Computed values

melt-quenched amorphous InGaZnO4 (quench rate 3 K/ps), O atom (neighbours Ga at 1.91 Å (which has 5 O), In at 2.07 Å (5 O), In at 2.12 Å (5 O); 2.42 Å from the defect) at an O vacancy (charge +2; the missing O was bonded to 3 In and 1 Zn; nearest metals In at 2.2 Å, In at 2.3 Å, In at 2.6 Å, Zn at 2.7 Å and Ga at 3.1 Å); LAK on r2SCAN geometries (remark: such values missed their lab check; a learned potential made the glass); oxygen-17 quadrupolar coupling C_Q: 6.00 MHz; EFG asymmetry parameter η: 0.16